According to HSE06@PBE, HfAl₂SrO₆ (space group R32) has a calculated E_g^dir of 5.504 eV.
According to mBJ, LuLiO₂ (space group R3̄m) has a calculated E_g^dir of 6.181 eV.